Simulation summary

[r2SCAN+rVV10] C16H14Br2N2O2 (space group P21/c): average Bader volume of C = 9.6 Å^3, average Bader volume of H = 5.5 Å^3, average Bader volume of O = 16.6 Å^3, average Bader volume of N = 13.7 Å^3, average Bader volume of Br = 38.3 Å^3
[r²SCAN] HfMoSn (space group I4mm): DOS at EF with SOC = 0.17 per eV per atom